Simulation summary

We ran transition-state theory on rev-vdW-DF2//r2SCAN+rVV10 on the reaction O-H* + MoO2Cl2 → O-MoO2Cl* + HCl at a full inhibitor layer of butylphosphonic acid (bound by BuPO3H2 + OH* → PC4H10O3* + H2O; 4.5 per nm²), less one molecule per cell, on hydroxylated monoclinic ZrO2(-111), with 4.5 bridging OH per nm² (1.33 nm² cell, gas at 10 Pa) (remark: not checked against measurements; from a constrained structure, not a true saddle; the reference layer relaxed to a lower form; with estimated vibrations) and found that its log10 of the net rate per site in s⁻¹, ignoring competing reactions (250 °C) is -7.5, its log10 of the net rate per site in s⁻¹, ignoring competing reactions (400 °C) is -6.2 and its log10 of the net rate per site in s⁻¹, ignoring competing reactions (550 °C) is -5.3. When an isolated Ti⁰–Pb⁰ atom pair (lowest potential curve found, separated-atom asymptote set to zero) is calculated with scalar-relativistic ωB97M-V (remark: not checked against measurements), the interaction energy (0.7 Å apart) is 770.9 eV, the interaction energy (0.8 Å apart) is 464.8 eV and the interaction energy (0.9 Å apart) is 293.2 eV. We ran HSE06 on r2SCAN+rVV10 geometries on the polar Pca2₁ phase of HfO₂ with 12.5 cat.% Ti ((001)-oriented film at -2% biaxial strain, single Hf₂₈Ti₄O₆₄ special quasirandom structure) (remark: not checked against measurements) and found that its calculated band gap (counting any defect levels) is 4.6 eV. When the etch step (*O)2SiF(OH) + HCl(g) → (*O)SiClF(OH) + *OH (HCl breaking the Si-O back bond) on amorphous SiO₂ surface with an OH density of 4.1 nm⁻² (starting geometry around one Si atom: Si-F bond of 1.59 Å, Si-O bonds of 1.59, 1.61 and 1.63 Å, in a cell of 1.45 nm²) is calculated with r2SCAN+rVV10 (remark: one patch of a glass that a learned potential made; one site of one small amorphous model; the reference surface relaxed to a lower form; the surface is metastable, as it has a lower form), the zero-point correction to the activation barrier (from the adsorbed state) is 0.06 eV, the zero-point correction to the transition-state energy (relative to the separated reactants) is 0.12 eV, the zero-point correction to the adsorption energy before reaction is 0.06 eV and the zero-point correction to the reaction energy (from the separated reactants to the product) is 0.11 eV. We ran ωB97M-V//ωB97X-D3(BJ) on dissociative electron capture by gaseous SbHF to give SbF⁻ and atomic hydrogen (remark: not checked against measurements) and found that its thermochemical threshold energy at 0 K is 1.25 eV. When the gas-phase oxidative addition CoCp(CO) + H2O → CoHCp(OH)(CO) is calculated with ωB97X-D3(BJ), the Hirshfeld charge on the Co in the first reactant is 0.15 e, the O-H distance (reacting bond in the second reactant) is 0.96 Å, the O-H Mayer bond order (reacting bond in the second reactant) is 1.00 and the Hirshfeld charge on the O in the second reactant is -0.33 e. We ran HSE06 (partly with r2SCAN force constants) + T-matrix and Boltzmann transport on Mg at an interstitial site in cubic BAs in #216 (charge +2, defect conc. 1E20 cm-3, w/o free-carrier scattering) (remark: the same calculation in r2SCAN missed its lab check on dopants that give free carriers; from a small supercell, whose images affect the defect strongly) and found that its lattice thermal conductivity at 200 K is 266 W/(m K), its lattice thermal conductivity at 400 K is 148 W/(m K) and its lattice thermal conductivity at 600 K is 114 W/(m K). When a C atom (bonded to 3 H and C) of intact adsorbed butanal on Ru(0001) with a quarter monolayer of atomic oxygen adsorbed at hcp hollows in a (2×2) arrangement (at a coverage of 0.99/nm²) is calculated with PBEsol ΔSCF on r2SCAN+rVV10 geometries (remark: not checked against measurements), the core-level C 1s binding-energy shift (relative to C bonded to 3 H and C in gaseous butanal, after adding the adsorbate-free surface's work function) is -1.00 eV. When interstitial Pt in diamond cubic Si in Fd-3m (neutral, 1e20 defects/cm³) is calculated with HSE06 (partly with r2SCAN force constants) + T-matrix and Boltzmann transport (remark: the same calculation in r2SCAN missed its lab check; from a small supercell, whose images affect the defect strongly; rough, as an atom is too loosely held to be harmonic), the lattice thermal conductivity at 300 K (with only the defect's force-constant change, as if it had no mass) is 97.5 W/(m K). We ran RPBE on Ti on Al's site in theta-CuAl2 in I4/mcm (remark: not checked against measurements) and found that its lowest principal value of the elastic dipole (positive if it expands the crystal) is -1.6 eV, its middle principal value of the elastic dipole (positive if it expands the crystal) is 0.0 eV and its highest principal value of the elastic dipole (positive if it expands the crystal) is 0.8 eV. We ran transition-state theory on rev-vdW-DF2//r2SCAN+rVV10 on the reaction Ru(tmm)(CO)3 → Ru(CO)3* + tmm* (Ru(tmm)(CO)3 = tricarbonyl(trimethylenemethane)ruthenium) at a full inhibitor layer of CF3COOH (bound by CF3COOH → C2O2F3* + ½ H2; 6.1 per nm²) on clean Cu(111) (in-plane cell area 1.48 nm², pressure of the gas 10 Pa) (remark: not checked against measurements; a surface atom is drawn up, over an unknown barrier; from a constrained structure, not a true saddle; the final products' energy is unknown; with estimated vibrations) and found that its log10 of the net rate per site in s⁻¹, ignoring competing reactions (150 °C) is -37.6, its log10 of the net rate per site in s⁻¹, ignoring competing reactions (250 °C) is -30.5 and its log10 of the net rate per site in s⁻¹, ignoring competing reactions (350 °C) is -25.6. When polar orthorhombic (Pca21) HfO2 with Y on 6.25% of the cation sites and Nb on 6.25% of the cation sites ((001) film at +2% biaxial strain, one quasi-random Hf28Y2Nb2O64 cell, single domain, axis 1 the long one and 3 along the polarization as counted from fluorite) is calculated with DFT-PBEsol (remark: not checked against measurements), the piezoelectric constant d33,f of a clamped film (along its normal) is -6.19 pm/V. We ran ωB97M-V/SMD//B3LYP-D4 on the intermediate in the aqueous cleavage of the Si-H bond of SiH2F-H by OH⁻ (3 further explicit waters, etchant at 1 mol/L, associative path; at this point: adduct) and found that its Si-H Wiberg bond order (bond to the leaving group) is 0.89, its intrinsic atomic orbital charge on the central Si is 1.07 e, its intrinsic atomic orbital charge on the leaving H is -0.23 e and its Si-O Wiberg bond order (new bond) is 0.47. We ran r2SCAN+rVV10 on a neutral As atom on N's site in bare GaN(0001)-2×2 surface with Ga adatoms (lateral cell area of 1.05 nm²) (remark: this method missed its lab check) and found that its segregation energy from the sixth atomic layer to the second atomic layer (negative if favourable) is -1.76 eV. We ran HSE06 on r2SCAN geometries on a Zn atom (bonded to 4 O; 3.64 Å from the defect) at an O vacancy holding two H (charge +2; as one H on metal and a hydroxyl; the missing O was bonded to 2 Ga and 1 Zn; nearest metals Ga at 1.7 Å, Ga at 2.1 Å, Zn at 2.2 Å, Zn at 3.3 Å and Zn at 3.5 Å) in amorphous gallium zinc oxide with an atomic Ga:Zn ratio of 1:1 (remark: such values missed their lab check; a learned potential made the glass) and found that its quadrupole coupling C_Q of ⁶⁷Zn is 23.0 MHz. When (Li, Si)-codoped w-GaN with Li on 4.17% and Si on 8.33% of cation sites (zero external stress, random alloy modelled by one Ga₄₂Si₄Li₂N₄₈ SQS) is calculated with DFT (LDA) (remark: the same calculation in HSE06 missed its lab check), the calculated band gap (counting any defect levels) is 1.7 eV. When Ca-substituted wurtzite ZnS (16.7% cation-site substitution) (σ = 0, monodomain, single SQS configuration, Zn₄₀Ca₈S₄₈) is calculated with DFT (r2SCAN) (remark: not checked against measurements; functionals disagree widely), the piezoelectric constant d33,f of a clamped film (along c) is 8.03 pm/V. We ran ωB97M-V//r2SCAN+rVV10 on tricarbonyl(trimethylenemethane)ruthenium adsorbed on a full inhibitor layer of bis(dimethylamino)dimethylsilane (bound by SiMe2(NMe2)2 + H* → SiC4H12N* + C2H7N; 3.1 per nm²), less one molecule per cell, on amorphous Ta₂O₅ surface with an OH density of 4.7 nm⁻² (slab cell with a surface area of 1.27 nm²) (remark: not checked against measurements; one patch of a glass that a learned potential made; the slab has a lower form) and found that its molecular adsorption energy (negative if bound) is -0.56 eV. We ran PBE0-D3(BJ)//ωB97X-D3(BJ) on the gas-phase dissociative electron attachment e⁻ + TeO2F2 → TeO2F + F⁻ (remark: not checked against measurements) and found that its thermochemical threshold energy at 0 K is 0.02 eV. When gaseous InBr2(SMe2) (name: dibromo(dimethyl sulfide)indium) is calculated with ωB97M-V//ωB97X-D3(BJ) (remark: not checked against measurements), the adiabatic ionization energy is 6.66 eV. When the first transition state in the aqueous cleavage of the Si-H bond of Si(SiH3)(PH2)(OH)-H (a cluster model of silicon with phosphorus) by water (3 further explicit waters, in pure water, associative path; at this point: Si-O forms and 2 H transfers) is calculated with ωB97M-V/SMD//B3LYP-D4, the Si-H Wiberg bond order (bond to the leaving group) is 0.86, the intrinsic atomic orbital charge on the central Si is 1.00 e, the intrinsic atomic orbital charge on the leaving H is -0.20 e and the Si-O Wiberg bond order (forming bond) is 0.48. When an O atom (bonded to 1 In, 1 Ga and 1 Zn at 1.85 to 2.17 Å) in a-InGaZnO₄ (low density, 5.24 g/cc) (quenched sample no. 8, free of defects) is calculated with DFT (r2SCAN) (remark: such values missed their lab check; a learned potential made the glass), the quadrupole coupling C_Q of ¹⁷O is 4.57 MHz and the field-gradient asymmetry η is 0.40. We ran transition-state theory on r2SCAN+rVV10 on tetraisopropoxohafnium adsorbed on a full inhibitor layer of acetic acid (bound by AcOH → C2H3O2* + ½ H2; 7.4 per nm²), less one molecule per cell, on clean W(110) (in-plane cell area 1.48 nm², pressure of the gas 10 Pa) (remark: not checked against measurements; with estimated vibrations) and found that its log10 of the equilibrium fractional coverage by the intact molecule, ignoring reactions (250 °C) is -9.5. We ran LC-ωPBE-D3(BJ)/SMD//B3LYP-D4 on aqueous-phase Si-N cleavage by HF + HCl in Si(NH₂)₃-NH₂ (SiN cluster model) (associative route in 1 M pre-associated etchant with 3 extra explicit solvent waters, an alternative to the lowest-lying route located) (remark: this method missed its lab check; ωB97M-V's Si-N barriers are far below those from measured etch rates) and found that its Gibbs energy barrier at 25 °C (largest rise from the reactants or any minimum reached first) is 44.8 kJ/mol. When the gas-phase reaction Sn(OEt)4 + H2O → Sn(OH)(OEt)3 + EtOH is calculated with PBE0-D3(BJ), the magnitude of the transition state's imaginary frequency is 947 cm-1, the O-H distance in the transition state (breaking bond) is 1.253 Å, the Sn-O distance in the transition state (breaking bond) is 2.114 Å, the O-H distance in the transition state (forming bond) is 1.175 Å and the Sn-O distance in the transition state (forming bond) is 2.154 Å. We ran rev-vdW-DF2//r2SCAN+rVV10 on CF2 adsorbed on Ge(100)-(2×1), with one OH and one H on each dimer, and every OH on the same side of the row (coverage 0.78 per nm², intact) (remark: not checked against measurements; at best metastable, as a reacted form is lower in r2SCAN+rVV10) and found that its adsorption energy (negative if bound) is -0.40 eV. We ran harmonic transition-state theory on RPBE//rev-vdW-DF2 on the bond-breaking step that turns adsorbed AlI₃ into adsorbed AlI₂ plus iodine adatom on Al/Co-terminated CoAl(110) (remark: an adsorbate has partly split; it probably has a faster way to split) and found that its log10 of the forward rate constant in s⁻¹ (200 °C) is 11.2, its log10 of the forward rate constant in s⁻¹ (300 °C) is 11.4 and its log10 of the forward rate constant in s⁻¹ (400 °C) is 11.6. When an O vacancy with added N near the interface of amorphous Al2O3 on amorphous InGaZn4O7 (0.2 Å into the amorphous InGaZn4O7 from interface 2) is calculated with HISS (remark: one site in one model; a lower structure may be missing; includes a wider rearrangement of the stack; not checked against measurements), the passivation reaction energy (negative if exothermic) exchanging atoms with N2 molecules (Fermi level at mid-gap of amorphous InGaZn4O7) is 1.09 eV and the passivation reaction energy (negative if exothermic) from NH3, releasing 3/2 H2 (Fermi level at mid-gap of amorphous InGaZn4O7) is 2.31 eV. When the reaction [C4H7O]* + Ru(chd)(CO)3 → [C4H7O]Ru(chd)(CO)2* + CO (Ru(chd)(CO)3 = tricarbonyl(1,3-cyclohexadiene)ruthenium) at a full inhibitor layer of butanal (bound by butanal → C4H7O* + ½ H2; 5.6 per nm²) on bare TiN(100) (1.78 nm² cell) is calculated with r2SCAN+rVV10 (remark: not checked against measurements; from a constrained structure, not a true saddle), the transition-state energy (relative to the separated reactants) is 4.26 eV. We ran RPBE//rev-vdW-DF2 on CHCHC(ads) → CCHC(ads) + H(ads) on TiSi(210) (Si termination, b < c < a setting) (remark: not checked against measurements) and found that its reaction energy (each species adsorbed separately) is 0.56 eV. When gaseous Co(NMe2) (name: (dimethylamido)cobalt) is calculated with ωB97M-V//ωB97X-D3(BJ) (remark: a ground state's spin is unsure; spin-contaminated; not a one-electron transition, so may not be a spectrum's first strong band), the change in the cation's energy on relaxing from the neutral's geometry is -0.02 eV. We ran RPBE-D3//r2SCAN+rVV10 on WF₆ adsorbed on aminated monoclinic HfO₂(001), with 3.8 bridging NH₂ and 3.8 bridging OH per nm² (coverage 0.95 per nm², reacted: split into WNH2F5 (with NH2 from the surface, on Hf and O) and F (on Hf), 1 W-F bond opened) (remark: not checked against measurements; the surface is metastable, as it has a lower form; other products may be lower) and found that its reactive adsorption energy from the gas (negative if exothermic) is -1.11 eV.